Simulation summary

r²SCAN+rVV10 predicts that the etch step (*O)3SiF + HF(g) + H2O(g) → (*O)2SiF2 + *OH + H2O(g) (HF breaking the Si-O back bond, with H2O as the proton's relay; biaxially strained by +2%) on single-silanol-terminated (101) surface of α-cristobalite SiO₂ with a hydroxyl density of 4.9 nm⁻² (simulation cell of 1.70 nm²) has a zero-point correction to the activation barrier (from the adsorbed state) of 0.01 eV, a zero-point correction to the transition-state energy (relative to the separated reactants) of 0.19 eV, a zero-point correction to the co-adsorption energy of both molecules before reaction of 0.18 eV and a zero-point correction to the reaction energy (from the separated reactants to the separated products) of 0.10 eV.